First-principles data

Crystal, Symmetry, Method, Result
Rh2In9, P21/c, r²SCAN, energy above the ground-state hull 4 meV per atom
V₃OF₁₁, P1, r²SCAN+U+rVV10, energy above the ground-state hull 13 meV per atom
La₅Ge₆ (lanthanum germanide), Cmmm, r²SCAN, energy above the ground-state hull 31 meV per atom; cohesive energy E_c 4.78 eV atom⁻¹; density of states at the Fermi level 0.52 per eV per atom; bare electronic specific heat coefficient γ 13.4 mJ/(mol K²)
Ba₈SbP₄, C2/m, r²SCAN+rVV10, energy above the ground-state hull 110 meV per atom; cohesive energy E_c 3.81 eV atom⁻¹; density of states at the Fermi level 0.17 per eV per atom; bare electronic specific heat coefficient γ 5.2 mJ/(mol K²); heat of formation with spin-orbit effects included -1.136 eV atom⁻¹
LaSbSe, P4/nmm, r²SCAN+rVV10, energy above the ground-state hull 0.0 meV per atom
Ba₁₂As₅N₂, C2/m, r²SCAN+rVV10, energy above the ground-state hull 67 meV per atom; cohesive energy E_c 3.75 eV atom⁻¹; volumetric mass density 4.67 g/cc
Sr₆PtP₂N, P2₁/c, r²SCAN+rVV10, energy above the ground-state hull 83 meV per atom; cohesive energy E_c 3.93 eV atom⁻¹; volumetric mass density 4.63 g/cc; heat of formation with spin-orbit effects included -0.950 eV atom⁻¹
Nb-Mn-Zn compound Nb₃Mn₈Zn, Cm, r²SCAN, energy above the ground-state hull 64 meV per atom
Sr-Rh-Zn compound SrRh₂Zn, R3̄m, r²SCAN, energy above the ground-state hull 47 meV per atom
Cr-Rh-Pt compound Cr₄Rh₃Pt, Pmma, r²SCAN, energy above the ground-state hull 28 meV per atom
Ag-In-Ga compound AgIn₈Ga₂, Immm, r²SCAN, energy above the ground-state hull 86 meV per atom
In-Sn-Bi compound In₈SnBi₂, Immm, r²SCAN, energy above the ground-state hull 82 meV per atom
La₄SbAs₂, Cmcm, r²SCAN+rVV10, energy above the ground-state hull 47 meV per atom; cohesive energy E_c 5.16 eV atom⁻¹; density of states at the Fermi level 0.65 per eV per atom; bare electronic specific heat coefficient γ 10.71 mJ/(mol K²); heat of formation with spin-orbit effects included -1.472 eV atom⁻¹
K₂NpSbTe₄, P2/m, r²SCAN+rVV10, energy above the ground-state hull 10 meV per atom
Sc-Mn-Ga compound ScMnGa₄, Pmma, r²SCAN, energy above the ground-state hull 31 meV per atom; density of states at the Fermi level 0.38 per eV per atom; bare electronic specific heat coefficient γ 5.34 mJ/(mol K²)
NbPt, Pmma, r²SCAN, energy above the ground-state hull 18 meV per atom; density of states at the Fermi level 0.54 per eV per atom; bare electronic specific heat coefficient γ 2.54 mJ/(mol K²)